| Compound | Symmetry | Case | Theory | Shear modulus [GPa] | Young's modulus [GPa] |
|---|---|---|---|---|---|
| TiVIn2 | P4/mmm | - | r²SCAN | 47 | 121 |
| LaZnIn | P63/mmc | - | r²SCAN | 37 | 92 |
| CaRu2P2 | I4/mmm | - | r²SCAN | 82 | 194 |
| CaIrSb | Pnma | - | r²SCAN | 38 | 102 |
| MnO(OH) | Pnma | - | r2SCAN+U | 58 | 145 |
| Na2NiF4 | I4/mmm | - | r2SCAN+rVV10 | 31 | 81 |
| Fe3CuBe2Si2 | P-4m2 | spin-unpolarized | r²SCAN | 134 | 335 |
| RbNaTa2O6 | Fm-3m | - | r²SCAN | 131.6 | 326 |
| DyPtAuIn | F-43m | - | PBE | 19.5 | 55 |
| Ni2MnIn | I4/mmm | - | r²SCAN | 53 | 142 |
| Ir2ZnSn2 | P-3m1 | - | r²SCAN | 58 | 155 |
| MnRhPtZn | P4mm | - | r²SCAN | 58 | 158 |